{"compound": "YPd2Zn4", "space_group": "P42/mnm", "method": "HISS", "density of states N(E) averaged over approximately EF ± 0.4 eV [states/eV per atom]": 0.280}
{"compound": "ScZr2Fe", "space_group": "P4mm", "method": "MS-B86bl", "density of states N(E) averaged over approximately EF ± 0.4 eV [states/eV per atom]": 0.862}
{"compound": "pentatitanium trisilicide", "space_group": "P6_3/mcm", "system": "gold substituting for titanium (Au_{Ti}) (15-fold site), 1-in-20 replacement", "method": "HSE06", "density of states N(E) averaged over approximately EF ± 0.4 eV [states/eV per atom]": 0.425}
{"compound": "Cr3Si-type Ti3Pt", "system": "cadmium substituting for titanium (Cd_{Ti}), 4.17% Cd substitution", "method": "PBEsol", "density of states N(E) averaged over approximately EF ± 0.4 eV [states/eV per atom]": 1.143}
{"compound": "orthorhombic ruthenium diboride", "method": "r2SCAN", "density of states N(E) averaged over approximately EF ± 0.4 eV [states/eV per atom]": 0.229}
{"compound": "platinum monoboride", "space_group": "R-3m", "method": "WC", "density of states N(E) averaged over approximately EF ± 0.4 eV [states/eV per atom]": 0.238}
{"compound": "Y8P3Se4S", "space_group": "R-3m", "system": "neutral interstitial selenium (Se_{i}), periodic cell with 32 atoms", "method": "SCAN", "density of states N(E) averaged over approximately EF ± 0.4 eV [states/eV per atom]": 0.308}
{"compound": "Ti2RhCo5", "space_group": "I4/mmm", "system": "manganese substituting for cobalt (Mn_{Co}) (next to 8 Co and 4 Ti), 1-in-20 replacement", "method": "r2SCAN", "density of states N(E) averaged over approximately EF ± 0.4 eV [states/eV per atom]": 0.712, "maximum atom-resolved spin moment [Bohr magnetons]": 3.182}